Calculated properties

Q: What does RPBE on rescaled rev-vdW-DF2 geometries give for O ingress at the Si-terminated (111) face of TiSi2 (C54) (axes a < b < c, 1.5 O atoms/nm², from its most stable site on the surface to that up to 2.15 Å deep) (remark: not checked against measurements; the clean surface is partly reconstructed)?
A: The overall ΔE‡ (no ZPE correction) is 2.07 eV.

Q: What does r2SCAN+rVV10 on rescaled rev-vdW-DF2 geometries give for nitrogen in-diffusion at Mo(110) (N coverage 10.7 nm⁻² (6 per cell), least strongly bound atom, lowest-energy subsurface site at depth ≤ 2.15 Å → lowest-energy site at depth 2.15–4.3 Å, others stay on the surface) (remark: not checked against measurements)?
A: The overall ΔE‡ (no ZPE correction) is 1.91 eV.

Task: estimate the RPBE//r2SCAN+rVV10 result for the reaction Si-H* + Hf(NEt2)4 → Si-Hf(NEt2)3* + HNEt2 (ligand exchange on a hydrogen-ended surface) on Si(100)-(2×1)-H with singly H-terminated dimer atoms (surface supercell of 1.18 nm²) (remark: not checked against measurements; a lower path may exist).
Answer: max(E_j − E_i) over all states i and later states j of the reaction path, including the desorbed state 1.80 eV

Q: What does RPBE on rescaled rev-vdW-DF2 geometries give for outward hopping of atomic N at the Rh(111) facet (least tightly bound of 6 adsorbed N per cell (10.6 per nm²), returning to its most stable surface site from its most stable site up to 2.15 Å below, with the others kept on the surface) (remark: not checked against measurements; the saddle leads to a state with a displaced host atom)?
A: The overall ΔE‡ (no ZPE correction) is 1.11 eV.

Q: What does r2SCAN+rVV10 on rescaled rev-vdW-DF2 geometries give for outward O diffusion at the Si-terminated (112) surface of tetragonal WSi2 (least tightly bound of 8 adsorbed O per cell (9.7 per nm²), returning to its most stable surface site from its most stable site up to 2.15 Å below, with the others kept on the surface) (remark: not checked against measurements; the layer reconstructs the surface, and other reconstructions may be lower; metastable, as a structure with another adatom moved lies lower)?
A: The overall ΔE‡ (no ZPE correction) is 0.22 eV.

Task: estimate the rev-vdW-DF2 result for carbon in-diffusion at Ir(111) (1.7 C atoms per nm², from the lowest-energy adsorption site to the lowest-energy subsurface site at depth ≤ 2.15 Å).
Answer: overall ΔE‡ (no ZPE correction) 1.77 eV, ZPE(TS) − ZPE(IS) -0.02 eV and rate prefactor ν at 300 °C 7.6e+12 s⁻¹

Task: estimate the RPBE on rescaled rev-vdW-DF2 geometries result for migration of the O atom from a deeper site toward the Si-terminated (111) surface of NiSi2 (absorbed O (up to 2.58 Å deep) to adsorbed, each in its lowest-energy site, 2.0 atoms/nm²) (remark: not checked against measurements).
Answer: overall ΔE‡ (no ZPE correction) 0.99 eV

Q: What does RPBE//r2SCAN+rVV10 give for the etch step *CuF + *F → CuF2(g) (the Cu is an adatom, and takes F from the terrace) on Cu(100) with 1.0 F per nm² on its terrace (1.01 nm² cell) (remark: not checked against measurements; a higher saddle may lie on the way; the open-shell product is less sure)?
A: The largest cumulative energy rise from any state to a later one on the reaction and desorption pathway is 2.19 eV.